Computed values

TM predicts that NaSrBa2 (Pmmm, #47) has a DOS within ~0.2 eV of EF of 1.163 states/eV per atom and a Fermi velocity averaged over the Fermi surface of 2.821 10⁵ m/s.